Simulation summary

SevenNet-0 (machine-learned potential) predicts that Pb5GaMg4 (space group No. 123) has a lowest zone-center optical phonon frequency (negative if imaginary) of 15.34 1/cm. MACE-MPA-0 (machine-learned potential) gives MoTi4N5 (space group No. 139) a lowest zone-center optical phonon frequency (negative if imaginary) of 80.98 1/cm. PET-OMat-S (machine-learned potential) gives TiPtAl2 (space group P21/m) a lowest zone-center optical phonon frequency (negative if imaginary) of 77.10 1/cm. PET-OMat-S (machine-learned potential) gives CuNiRhRu (space group No. 35) a lowest zone-center optical phonon frequency (negative if imaginary) of -123.8 1/cm. PET-OMat-S (machine-learned potential) gives ordered Co2HfSi1.5Ge0.5 (space group No. 38) a lowest zone-center optical phonon frequency (negative if imaginary) of 84.64 1/cm. MACE-MPA-0 (machine-learned potential) predicts that Al4Co3Pt (space group No. 229) has a lowest zone-center optical phonon frequency (negative if imaginary) of 110.6 1/cm. SevenNet-0 (machine-learned potential) gives GaFe2C (space group No. 194) (remark: not the ground state) a lowest zone-center optical phonon frequency (negative if imaginary) of 47.63 1/cm. PBEsol gives NaAlTiSe4 (space group I-4) a lowest zone-center optical phonon frequency (negative if imaginary) of 40.25 1/cm, an E_onset (α = 10 μm⁻¹) of 1.945 eV, a reflectivity at 589 nm of 30.80 %, a refractive index n (λ = 589 nm) of 3.316, an imaginary refractive index (589 nm) of 0.733 and a refractive index n (λ = 193 nm) of 1.860. r²SCAN+D3(BJ) predicts that C10H2I2O2S2 (space group No. 14) (P = 4.5 GPa) has a lowest zone-center optical phonon frequency (negative if imaginary) of 12.79 1/cm. SevenNet-0 (machine-learned potential) predicts that AgSrCl6 (space group No. 166) has a lowest zone-center optical phonon frequency (negative if imaginary) of -53.07 1/cm. MACE-MPA-0 (machine-learned potential) gives ZrAgPO5 (space group No. 15) a lowest zone-center optical phonon frequency (negative if imaginary) of 23.82 1/cm. PET-OMat-S+D3(BJ) (machine-learned potential) predicts that C10H2Cl2O2S2 (space group No. 14) (P = 2 GPa) has a lowest zone-center optical phonon frequency (negative if imaginary) of 27.57 1/cm. PET-OMat-S (machine-learned potential) gives Sr2TiOsO6 (space group Fm-3m) a lowest zone-center optical phonon frequency (negative if imaginary) of 28.74 1/cm. PBEsol gives Li2Lu2Pd2PbSi (space group R3m) a lowest zone-center optical phonon frequency (negative if imaginary) of 63.18 1/cm. PBEsol gives Hf3V2C3N2 (space group I4/mmm) a lowest zone-center optical phonon frequency (negative if imaginary) of 95.41 1/cm. PET-OMat-S (machine-learned potential) gives Hg3AuCa (space group No. 107) a lowest zone-center optical phonon frequency (negative if imaginary) of 19.87 1/cm. PET-OMat-S (machine-learned potential) gives InLa5Se4 (space group No. 87) a lowest zone-center optical phonon frequency (negative if imaginary) of 63.12 1/cm. PBEsol predicts that ordered Ag3OCl0.5Br0.5 (space group No. 65) has a lowest zone-center optical phonon frequency (negative if imaginary) of -66.77 1/cm. PET-OMAD-S (machine-learned potential) gives Sn4AgCu3Zr2 (space group No. 21) a lowest zone-center optical phonon frequency (negative if imaginary) of -29.03 1/cm. PET-MAD-S 1.6 (machine-learned potential) gives Zn2Cd3SeTe4 (space group Cm) a lowest zone-center optical phonon frequency (negative if imaginary) of 33.57 1/cm. MACE-MPA-0 (machine-learned potential) gives PbCo2Mn (space group No. 225) a lowest zone-center optical phonon frequency (negative if imaginary) of 171.9 1/cm. MACE-MPA-0 (machine-learned potential) predicts that Pt4Si (space group No. 129) has a lowest zone-center optical phonon frequency (negative if imaginary) of 46.62 1/cm. PET-OMat-S (machine-learned potential) gives Ti4In2Sn5Ge (space group Cm) a lowest zone-center optical phonon frequency (negative if imaginary) of 40.67 1/cm. PBEsol predicts that ZnPbSSe (space group No. 186) has a lowest zone-center optical phonon frequency (negative if imaginary) of -25.15 1/cm.